{"formula": "amorphous indium-gallium oxide (2:1 In:Ga)", "case": "Ga atom (bonded to 4 O at 1.83 to 1.89 Å) (the lower in coupling of 2 such), quenched, defect-free, sample ID 3", "xc": "LAK on r²SCAN geometries", "remark": "such values missed their lab check; a learned potential made the glass", "quadrupole coupling C_Q of ⁷¹Ga [MHz]": -16.2}
{"formula": "Ge", "sg": "Fd-3m, cubic", "case": "ordered substitutional alloy with O occupying 1/16 of the Ge sites, uncharged Imm2 Ge15O, (111)[11-2] slip system, all stresses but the applied shear relaxed", "xc": "DFT (r2SCAN)", "remark": "not checked against measurements; the cell distorts with no load, and only one orientation of that was followed; earlier instabilities weren't tested", "ideal shear strength (first peak of the true stress) [GPa]": 4.56, "engineering shear strain at the peak stress [%]": 24.5, "change in the ideal shear strength from the pure host's [%]": -26.3}
{"formula": "SiH4* → SiH3* + H* on Br-precovered, Si-terminated Mo3Si(110) (7.4 Br/nm²)", "case": "simulation cell of 1.35 nm² in the surface plane", "xc": "optB88-vdW//rev-vdW-DF2", "remark": "the same calculation in rev-vdW-DF2 missed its lab check on clean surfaces' barriers; the layer rearranges into a higher form than its reference, and a lower one may exist; an adsorbed state may be short-lived", "reverse activation barrier from the separately adsorbed products [eV]": 0.30}
{"formula": "O vacancy with added S near the amorphous Al2O3/amorphous In3GaZn2O8 interface", "case": "distance from interface 1 into the amorphous Al2O3: 0.4 Å", "xc": "DFT (r2SCAN)", "remark": "one site in one model; one charge is only metastable; the passivant doesn't stay bonded at the defect; its depth differs with its charge; the same calculation in HSE06 missed its lab check", "transition level above valence band of amorphous In3GaZn2O8 (+4/+3) [eV]": 1.47}
{"formula": "rhombohedral AlF3", "case": "F-site Se (SeF), μi = μi(pure element) for every species", "xc": "r²SCAN with HSE06 band edges", "remark": "not checked against measurements", "formation energy with Fermi level in mid gap [eV]": 7.87, "most stable charge with Fermi level in mid gap [e]": 0.00}
{"formula": "non-crystalline In–Ga–Zn oxide with [In]:[Ga]:[Zn] = 2:3:1", "case": "O atom (neighbours Ga at 1.82 Å (which has 4 O), Ga at 1.83 Å (3 O), In at 2.22 Å (6 O); 4.03 Å from the defect) at an O vacancy holding one H (charge 0; as H on metal; the missing O was bonded to 3 In; nearest metals In at 2.0 Å, In at 2.1 Å, Ga at 2.4 Å, In at 2.6 Å and Ga at 3.1 Å)", "xc": "HSE06 on r²SCAN geometries", "remark": "a learned potential made the glass; it may ionize in a larger cell; this form is never the stable one in HSE06", "net s spin on the atom (in its PAW sphere) [electrons]": 0.006, "net p spin on the atom (in its PAW sphere) [electrons]": 0.060}
{"formula": "polar Pca2₁ Hf0.5Zr0.5O2 containing Er on 6.25% of cation sites together with compensating O-site vacancies on 1.56% of O sites", "case": "(111) layer, 0% biaxial strain, one quasi-random Hf15Zr15Er2O63 structure, lowest polarization-inversion path found with no constraint on the path, 32 formula units", "xc": "HSE06 on r²SCAN+rVV10 geometries", "remark": "4f levels left out", "calculated band gap (at the transition state) [eV]": 5.36}
{"formula": "exchange reaction PtCl2(CO)2(g) + GeH4(g) → PtHCl(CO)2(g) + GeH3Cl(g)", "xc": "transition-state theory with Eckart tunneling on ωB97M-V//ωB97X-D3(BJ)", "remark": "not checked against measurements", "log10 of the reaction probability per collision (100 °C, high-pressure limit)": -17.9, "log10 of the reaction probability per collision (200 °C, high-pressure limit)": -15.0, "log10 of the reaction probability per collision (300 °C, high-pressure limit)": -13.1, "log10 of the reaction probability per collision (400 °C, high-pressure limit)": -11.7}